crystal	space group	theory	mean energy to give off all its H2 [eV per molecule]
Na2GaH5	I41/amd	r²SCAN+rVV10	0.51